compound; symmetry; system; functional; result
tetragonal Rb2GeF4Br2; #139; +1.5% biaxial strain in the (100) plane; r²SCAN+rVV10; calculated Eg (direct) 4.543 eV
monoclinic Rb2HgBr3Cl; #8; -; HSE06; calculated Eg (direct) 3.549 eV
trigonal InGa2Al3Sb6; #156; -1% biaxial strain in the (11-20) plane; HSE06; "calculated Eg (direct) 0.752 eV; E_strained − E_unstrained 2.148 meV atom⁻¹; mean in-plane stress (negative in compression) -1.154 GPa"
tetragonal AgInAt4; #82; -1.6% biaxial strain in the (001) plane; WC; calculated Eg (direct) 1.146 eV
trigonal ScInAlN3; #156; -; HSE06; calculated Eg (direct) 3.527 eV
cubic Sr2AlNbO6; #225; +1.6% uniaxial strain along [110]; HSE06; calculated Eg (direct) 4.440 eV
rhombohedral ZnZrF6; #148; +0.8% uniaxial strain along [0001]; ωB97X; calculated Eg (direct) 14.20 eV
trigonal InGaAlP3; #156; +1.5% biaxial strain in the (0001) plane; HSE06; calculated Eg (direct) 1.854 eV
SiGe; Pmma; -; vdW-DF-cx; calculated Eg (direct) 0.603 eV
monoclinic Ge3Si6C; #8; -1.5% uniaxial strain along [001]; BLYP; calculated Eg (direct) 0.526 eV
cubic BaSrAuAs; #216; -; M06-2X; calculated Eg (direct) 3.248 eV
wurtzite-derived Mg2PN3; -; +1% biaxial strain in the (100) plane; HSE06; calculated Eg (direct) 5.812 eV
SnSiO4; C2221; -; r²SCAN50+SOC; calculated Eg (direct) 8.451 eV
trigonal Hf3SSe5; #156; -; rVV10; calculated Eg (direct) 1.209 eV
double perovskite Ba2YSbO6; Fm-3m; -; PBEsol; calculated Eg (direct) 3.903 eV
orthorhombic MgCd2Se2Te; #44; -; HSE06; calculated Eg (direct) 1.907 eV